magnesium superoxide (Pna2_1, orthorhombic) by r2SCAN+rVV10 => largest atomic moment 0.35 μB, magnetisation 0.00 T, lead of parallel spins over the best other order -4.7 meV per magnetic atom
La2BrCl2 (C2/m, monoclinic) by r2SCAN => electronic permittivity by r2SCAN 9.05
UCo2Be2 (I4/mmm, tetragonal) by PBE => largest atomic moment 1.41 μB, magnetisation 0.28 T, size of the spin polarisation at Fermi level 35 %, lead of parallel spins over the best other order 49 meV per magnetic atom
dilithium cuprate (C2/c, monoclinic) by r2SCAN => density 4.19 g/cm³, energy above competing phases 111 meV/atom, cohesive energy 3.99 eV/atom [measured: Li2CuO2 (Immm): density = 3.68 g/cm³ (single crystal, X-ray diffraction)]
Na2MnRuO4 (C2/m, monoclinic) by r2SCAN+U => formation energy -1.7 eV per atom
Fe7B3 (P6_3mc, hexagonal) by r2SCAN => density 7.35 g/cm³, energy above competing phases 67 meV/atom, cohesive energy 5.28 eV/atom, states at Fermi level 0.36 per eV per atom
LiCuO2 (P2_1/c, monoclinic) by HSE06 => calculated least direct gap 2.40 eV
LiCaSb (Pnma, orthorhombic) by r2SCAN => calculated least direct gap 1.02 eV
MoSeCl3 (C2/m) by HSE06 => calculated band gap 1.8 eV
BaMgCo2O6 (P-1, triclinic) by r2SCAN => density 4.75 g/cm³, energy above competing phases 99 meV/atom, cohesive energy 4.90 eV/atom
MnFe2AlO4(OH)4 (P2_1, monoclinic) by r2SCAN => density 4.25 g/cm³, energy above competing phases 35 meV/atom, cohesive energy 4.76 eV/atom
EuRhCuP2 (P4/nmm, tetragonal) by HSE06 => calculated band gap 0.0 eV
Sc2TiPt5 (P4/mmm, tetragonal) by PBE => formation energy -1.0 eV per atom
RbAg2VSe4 (I-42m, tetragonal) by r2SCAN+rVV10 => net magnetic moment 0.0 μB per atom
TiTaH (P2, monoclinic) by r2SCAN => net magnetic moment 0.1 μB per atom
BaSr2Cu3P3 (P-62m, hexagonal) by r2SCAN+rVV10 => net magnetic moment 0.0 μB per atom
NaBC2O6 (C2) by HSE06 => calculated band gap 7.7 eV
NiMn(SeO3)2 (P2_1/c, monoclinic) by r2SCAN+U => largest altermagnetic splitting 0.17 eV, mean altermagnetic splitting 0.046 eV, lead of the best altermagnetic order over the best other 3.3 meV per magnetic atom
Ce3Sc4CuZn2 (P4/mmm, tetragonal) by PBE => density 6.13 g/cm³, energy above competing phases 25 meV/atom, cohesive energy 3.72 eV/atom, states at Fermi level 1.23 per eV per atom
Ca3MgN (P21/m), element: F by r2SCAN => size of the change of volume for each F atom added 6.9 Å³
POI3 (R3m, rhombohedral) by optB86b-vdW => formation energy -0.4 eV per atom
Zn3ScN3 (P6_3/mmc, hexagonal) by HSE06 => calculated band gap 1.9 eV
K3OsN3 (C2/c, monoclinic) by r2SCAN+rVV10 => density 3.31 g/cm³, cohesive energy 3.85 eV/atom
CsPdThCl7 (Pm, monoclinic) by r2SCAN+rVV10 => density 3.99 g/cm³, energy above competing phases 68 meV/atom, cohesive energy 4.03 eV/atom